Sb2O2ICl in C2/m by HSE06 → theoretical min. direct gap 3.22 eV
BiCa6AsN2 in Fm-3m by HSE06 → theoretical min. direct gap 1.28 eV
BaSc2F8 in Amm2 by HSE06 → theoretical min. direct gap 8.64 eV
CoScH3 in Cmcm by r2SCAN → theoretical min. direct gap 0.53 eV